First-principles data

When the W_In–V_In pair in InGaZnO4 (space group P2/m, no. 10) (Ga and Zn ordered in rows, charge -1, spin 1/2, on the In site with 6 O at a mean 2.19 Å and the In site with 6 O at a mean 2.19 Å, about C1 symmetry, nucleus: O with 1 W at 2.03 Å, 1 Zn at 2.03 Å and 2 In at 2.21 to 2.27 Å, 2.03 Å from the atom with the most spin) is calculated with r²SCAN on HSE06 geometries (remark: sensitive to the k-mesh; in a test radical the isotropic part was over 25% off the all-electron value), the isotropic ¹⁷O hyperfine coupling a is -7.70 MHz and the axial ¹⁷O hyperfine coupling b (A∥ = a + 2b) is -5.47 MHz. We ran RPBE//rev-vdW-DF2 on the reaction Ni(acac)* + H* → Ni* + Hacac* on Ni/Si-terminated NiSi(010) (axes b < a < c) (Hacac: acetylacetone (enol), acac: acetylacetonate) (remark: this method puts whole depositions too far uphill) and found that its reaction energy (each species adsorbed separately) is -0.31 eV.